Computed values

With PBE, we obtain for HfTi₂SiO₈ (space group C2/m) a volume of 10.4 Å³/atom.